Simulation summary

- Hf2MnAu9 in P4/mmm: DFT-PBEsol DOS within ~0.4 eV of E_F 0.842 states/eV per atom, spin polarization near E_F -16.71 %, largest local spin magnetic moment μ_spin 4.233 μ_B
- orthorhombic MoW₂O₈ in #38, niobium incorporated on the tungsten sublattice (Nb(W)) (7-fold site), 1 in every 6 substituted: DFT-r2SCAN (remark: doubtful) ΔE_sub -2.41 eV
- hexagonal Pd₂Ge: DFT-r2SCAN volume per atom 15.1 Å³ per atom
- orthorhombic TaNb₇N₅ in #38, neutral vacant nitrogen site (Va(N)) (next to 6 Nb), 26-atom host supercell, chemical potentials taken from the elemental phases: PET-OMat-S (machine-learned potential) defect formation enthalpy ΔH_f 1.91 eV